DFT results

Q: What does detailed balance with unit sticking on RPBE//rev-vdW-DF2 give for H2O/MoSi2(110) (tetragonal phase, Mo/Si-terminated) (remark: the same calculation in rev-vdW-DF2 missed its lab check on binding energies)?
A: The log10(k_des/s⁻¹) at 200 °C is 12.5, the log10(k_des/s⁻¹) at 300 °C is 12.9 and the log10(k_des/s⁻¹) at 400 °C is 13.1.

Task: estimate the RPBE//rev-vdW-DF2 result for the elementary step *MoO2I2 + *Si(CH3)3 → *MoO2I + *SiI(CH3)3 on the Mo(110) surface (remark: this method puts whole depositions too far uphill; a bond is so stretched that an adsorbate may be little more than its pieces).
Answer: ΔE of reaction with adsorbates at infinite separation 0.91 eV

Task: estimate the transition-state theory on optB88-vdW//r2SCAN+rVV10 result for the reaction MoO2Cl2 → MoO2Cl* + Cl* at a full inhibitor layer of butanethiol (bound by BuSH + OH* → C4H9S* + H2O; 3.3 per nm²), less one molecule per cell, on amorphous HfO2 with 6.7 OH per nm² (1.19 nm² cell, gas at 10 Pa) (remark: not checked against measurements; from a constrained structure, not a true saddle; one patch of a glass that a learned potential made; with estimated vibrations).
Answer: log10 of the rate constant from the adsorbed state in s⁻¹ at 400 °C 11.4

Task: estimate the r2SCAN+rVV10 result for AlMe2Cl on the clean, unpassivated TaC(100) surface (non-dissociative adsorption, θ = 0.78 nm⁻²).
Answer: Q_Bader(adsorbate), net 0.06 e and ΔWF on adsorption 0.13 eV

Task: estimate the binary-encounter-Bethe (BEB) theory on Hartree-Fock orbitals with an ωB97M-V threshold result for gaseous SiH(OEt)2 (name: diethoxohydridosilicon) (remark: not checked against measurements).
Answer: ionization rate constant K_iz for Maxwellian electrons at T_e = 2 eV 5e-16 m³/s, ionization rate constant K_iz for Maxwellian electrons at T_e = 3 eV 3.2e-15 m³/s, ionization rate constant K_iz for Maxwellian electrons at T_e = 5 eV 1.9e-14 m³/s and ionization rate constant K_iz for Maxwellian electrons at T_e = 10 eV 1e-13 m³/s

Task: estimate the LAK on r2SCAN geometries result for a Zn atom (bonded to 4 O; to 5 O without the defect; 2.67 Å from the defect) at an O vacancy (charge +2; the missing O was bonded to 2 In and 1 Zn; nearest metals In at 2.2 Å, Ga at 2.4 Å, Zn at 2.7 Å, Ga at 3.0 Å and In at 3.0 Å) in amorphous InGaZnO4 (remark: such values missed their lab check; a learned potential made the glass).
Answer: ⁶⁷Zn quadrupole coupling C_Q (eQV_zz/h) -23.0 MHz

Q: What does PBEsol on HSE06 geometries give for a Cu(Hf) center in ordered Hf0.5Zr0.5O2 (space group Pc, #7) (polar orthorhombic phase, Hf and Zr in alternate (001) planes, charge +1, spin 2, about C1 symmetry, nucleus: Zr with 7 O at 2.04 to 2.30 Å, 3.62 Å from the atom with the most spin) (remark: not checked against measurements; this charge is never the stable one; a lower, rearranged state exists; not a gapped ground state in this method)?
A: The C_Q(⁹¹Zr) is 19.9 MHz.

Task: estimate the rev-vdW-DF2 result for the conversion of adsorbed CH2CH and adsorbed oxygen into adsorbed C2H2 and adsorbed OH on Ir(111) (remark: not checked against measurements).
Answer: ΔE of reaction with adsorbates at infinite separation -0.09 eV

Q: What does rev-vdW-DF2 give for an ordered monolayer of the phosphonic acid C6H7O3P (R-PO(OH)2 → RPO3H* + ½ H2, R = phenyl) on clean Ru(0001) (molecular coverage 3.97 nm⁻², 2 per periodic cell) (remark: this kind of calculation missed its lab check)?
A: The z_max(molecules) − z_max(uncoated surface), excluding H atoms is 7.3 angstrom.

Q: What does HSE06 give for an N dangling bond with three Ga back bonds close to the interface of SiO2 on (1-100) GaN (0.8 Å into the GaN from interface 1, total charge 0, reaction: N• + H2 → N-H + H) (remark: one path at one site in one model; not checked against measurements)?
A: The initial-state energy relative to the isolated neutral dangling bond and gas-phase H2 is 0.28 eV, the E_TS relative to neutral DB + H2(g) is 0.35 eV and the asymptotic reaction energy (separated reactants to separated products) is -0.45 eV.

Q: What does DD-RSH-CAM give for an Ir(C) center in cubic diamond (carbon)?
A: The shortest Ir–C bond length, q = +1 is 1.82 angstrom, the Δr(Ir) from the lattice site, q = +1 is 0.02 angstrom, the shortest Ir–C bond length, q = 0 is 1.83 angstrom, the Δr(Ir) from the lattice site, q = 0 is 0.10 angstrom, the shortest Ir–C bond length, q = -1 is 1.82 angstrom and the Δr(Ir) from the lattice site, q = -1 is 0.25 angstrom.

Task: estimate the GGA-PBEsol result for interstitial F in BN (space group F-43m) (charge +1) (remark: from a small supercell, whose images affect the defect strongly).
Answer: nearest-neighbor F–N distance 1.38 angstrom, radial force constant of the shortest F–N pair 24.8 eV/Å², nearest-neighbor F–B distance 1.38 angstrom, radial force constant of the shortest F–B pair 22.4 eV/Å², F–N distance to the 2nd nearest N atom 1.88 angstrom and F–N stretching force constant for the 2nd nearest N atom 17.0 eV/Å²